DFT results

[PBE] Ba3BAsO3 [P63/mmc, hexagonal], neutral B-on-As antisite defect (B_As), 32-atom supercell (remark: doubtful): largest atomic spin magnetic moment = 1.086 Bohr magnetons
[HSE03] O'3-NaNiO2 [C2/m], (100) surface, 5.0 Å film: largest atomic spin magnetic moment = 0.493 Bohr magnetons